With PBEsol, we obtain for CaSrSn2O6 (P4/mmm) (remark: doubtful) a hole effective mass (harmonic mean over directions) of 0.992 m_0.